Computed values

We ran GGA-PBEsol on YHfNi4 [F-43m, cubic] and found that its density of states N(E) averaged over approximately EF ± 0.4 eV is 0.710 states/eV per atom and its mixing energy relative to HfNi2 and YNi2 in the Fd-3m structure is 47.28 meV/atom.
When NbWSe2Te2 [P-6m2, hexagonal] is calculated with vdW-DF (remark: doubtful), the density of states N(E) averaged over approximately EF ± 0.4 eV is 0.488 states/eV per atom.
When a neutral interstitial hydrogen atom (H_i) in Cr [Im-3m, cubic] (32 atoms per supercell) is calculated with r2SCAN meta-GGA, the density of states N(E) averaged over approximately EF ± 0.4 eV is 0.709 states/eV per atom.
When a substitutional iodine impurity at the tellurium site (I_Te) (site 2 of 4) in NbW3Se2S2Te4 [Pm, monoclinic] (doped with 25% iodine) is calculated with DFT-LDA (remark: doubtful: the average over energy may be far from the value at the Fermi level itself, and can even change the other way), the density of states N(E) averaged over approximately EF ± 0.4 eV is 0.410 states/eV per atom.
We ran TPSS on NaTi2O3 [P-3m1, trigonal] and found that its density of states N(E) averaged over approximately EF ± 0.4 eV is 0.338 states/eV per atom.
When Ti2TaHfSi4 [Pmmm, orthorhombic] is calculated with AM05, the density of states N(E) averaged over approximately EF ± 0.4 eV is 0.542 states/eV per atom.
When ZrTiSi4 [Amm2, orthorhombic] is calculated with optB88-vdW, the density of states N(E) averaged over approximately EF ± 0.4 eV is 0.268 states/eV per atom.
We ran r2SCAN meta-GGA on a neutral zirconium-on-hafnium antisite defect (Zr_Hf) in HfZrN2 [P-6m2, hexagonal] (-1.2% biaxial strain in the (0001) plane, 36-atom supercell) and found that its density of states N(E) averaged over approximately EF ± 0.4 eV is 0.245 states/eV per atom.
When WSnS2Te2 [Imm2] is calculated with GGA-PBEsol, the density of states N(E) averaged over approximately EF ± 0.4 eV is 0.451 states/eV per atom.
We ran GGA-PBEsol on a substitutional gallium impurity at the silicon site (Ga_Si) in Ir4SiGe3 [R3, rhombohedral] (1 out of 4) (remark: doubtful) and found that its density of states N(E) averaged over approximately EF ± 0.4 eV is 0.261 states/eV per atom.
When fluorite-type LuH2 [Fm-3m, cubic] is calculated with WC, the density of states N(E) averaged over approximately EF ± 0.4 eV is 0.196 states/eV per atom.
When Ni3CuAl4 [R-3m, rhombohedral] is calculated with WC, the density of states N(E) averaged over approximately EF ± 0.4 eV is 0.330 states/eV per atom.
We ran SCAN on LaCu2Si2 [I4/mmm, tetragonal] and found that its density of states N(E) averaged over approximately EF ± 0.4 eV is 0.259 states/eV per atom.
We ran r2SCAN meta-GGA on a substitutional bismuth impurity at the germanium site (Bi_Ge) in Si2CGe [P-4m2, tetragonal] (1 out of 8) and found that its density of states N(E) averaged over approximately EF ± 0.4 eV is 0.216 states/eV per atom.
We ran GGA-PBE on Os [P6_3/mmc, hexagonal] (with +1.5% equibiaxial strain applied parallel to (0001)) and found that its density of states N(E) averaged over approximately EF ± 0.4 eV is 0.587 states/eV per atom.
When a neutral copper-on-antimony antisite defect (Cu_Sb) (4-fold site) in LaCuSb2 [P4/nmm, tetragonal] (32 atoms per supercell) is calculated with r2SCAN meta-GGA, the density of states N(E) averaged over approximately EF ± 0.4 eV is 0.290 states/eV per atom.